Computed values

With r²SCANh, we obtain for ZnBe2N2 [C2/m] a net magnetic moment μ of 0.00 μB per atom.
Calculations on PdPtS2 [Pmmm] with r2SCAN yield a bulk modulus B of 125 GPa.
Calculations on tetragonal ZnRh4Cr2Ge [P4/mmm] with PBE yield a formation enthalpy of -0.30 eV/atom.
Calculations on PbMo6S8 [R-3] (compare: mixture) with RPBE against the same mixture yield a ΔE_RPBE vs. competing-phase mixture of 41 meV atom⁻¹.
Calculations on LiPuPt [P63/mmc] with PBE yield a largest atomic magnetic moment of 4.91 μ_B, a magnetization of 0.00 T, an abs(P(EF)) of 0.0 % and a magnetic energy difference ΔE = E_other − EFM (lowest-energy other order) of -13 meV per magnetic atom.
With r2SCAN, we obtain for monoclinic OsSi2 [C2/m] a net magnetic moment μ of 0.00 μB per atom.
Calculations on orthorhombic HfP2S6 [Fdd2] with HSE06 yield a calculated VBM–CBM gap of 3.34 eV.
Calculations on Cs2OsO4Cl2 [C2] with HSE06 yield a calculated smallest direct gap of 1.79 eV.
Calculations on monoclinic Au2CuKS2 [C2/m] with r2SCAN yield a net magnetic moment μ of 0.00 μB per atom.
With r2SCAN, we obtain for monoclinic CdNaRbO2 [C2/c] a calculated VBM–CBM gap of 1.70 eV.
Calculations on rhombohedral Ni2Sr7O12 [R32] with r²SCAN+U yield a volume per atom of 14.4 Å^3/atom.
Calculations on tetragonal NdLi2Sb2 [P4/nmm] with r2SCAN (remark: 4f moments left out) yield a net magnetic moment μ of 0.00 μB per atom.
With r²SCAN+U+rVV10, we obtain for trigonal WVNaCl6 [P312] a largest atomic magnetic moment of 2.41 μ_B and a magnetization of 0.00 T.
Calculations on CsAs3F10 [Pm] with r2SCAN yield a formation enthalpy of -2.39 eV/atom.
With r2SCAN, we obtain for BaSbO3 [R-3] a calculated density of 6.68 g/cm^3 and a cohesive energy Ec of 4.82 eV/atom.
With r²SCAN+rVV10, we obtain for P2-type Mg2K2TeO6 a bulk modulus B of 87 GPa.